{"compound": "NiPt2Ti3Si3", "space_group": "P3m1", "system": "-2% uniaxial strain along [11-20]", "method": "GGA-PBEsol", "remark": "doubtful", "conduction-band effective mass [m₀]": 2.10}
{"compound": "Cd3Be2SSe4", "space_group": "I-4m2", "system": "-3% biaxial strain in the (001) plane", "method": "mBJ", "conduction-band effective mass [m₀]": 0.23}
{"compound": "AgMg2F5", "space_group": "Cmcm", "method": "DFT-LDA", "conduction-band effective mass [m₀]": 0.54}
{"compound": "SrInGaO4", "space_group": "Imma", "system": "on the lattice of BaInGaO4", "method": "r²SCAN", "conduction-band effective mass [m₀]": 0.28}
{"compound": "PbCdF4", "space_group": "P4/mmm", "system": "at 5 GPa", "method": "HSE", "conduction-band effective mass [m₀]": 0.47}
{"compound": "C10H5Cl2NO2", "space_group": "P-1", "system": "at 2 GPa", "method": "rVV10", "remark": "doubtful", "conduction-band effective mass [m₀]": 4.77}
{"compound": "BiOF", "space_group": "R-3m", "method": "PBEsol+D3", "conduction-band effective mass [m₀]": 0.57}
{"compound": "Rb2TeCl4Br2", "space_group": "I4/mmm", "system": "+0.8% uniaxial strain along [110]", "method": "GGA-PBEsol", "conduction-band effective mass [m₀]": 0.47}
{"compound": "Ge3Bi2Te6", "space_group": "R-3m", "method": "rev-vdW-DF2", "conduction-band effective mass [m₀]": 0.11}
{"compound": "MgPb4S2Se3", "space_group": "R-3m", "method": "AM05+U", "conduction-band effective mass [m₀]": 0.23}
{"compound": "C5H13N3O3", "space_group": "P-1", "system": "+2% biaxial strain in the (001) plane", "method": "r²SCAN+rVV10", "remark": "doubtful", "conduction-band effective mass [m₀]": 6.68}
{"compound": "Tl4SrBaTe4", "space_group": "P2/m", "method": "rVV10", "conduction-band effective mass [m₀]": 0.41}
{"compound": "SrAsP", "space_group": "Pna21", "method": "mBEEF", "conduction-band effective mass [m₀]": 0.85}
{"compound": "Rb2PdH6", "space_group": "Fm-3m", "system": "-0.5% biaxial strain in the (001) plane", "method": "mBJ", "remark": "doubtful", "conduction-band effective mass [m₀]": 1.11}
{"compound": "FeSeSN3Cl2", "space_group": "P-1", "method": "r²SCAN+rVV10", "remark": "doubtful", "conduction-band effective mass [m₀]": 1.67}
{"compound": "Bi4Ge3O12", "space_group": "I4/mmm", "method": "r²SCAN+D3(BJ)", "conduction-band effective mass [m₀]": 0.44}